DFT results

We ran LDA on TlGeP [P3m1] and found that its bulk modulus is 60 GPa. We ran PET-OMAD-S (machine-learned potential) on Mg<sub>3</sub>SSe<sub>2</sub> [Immm] and found that its bulk modulus is 65 GPa.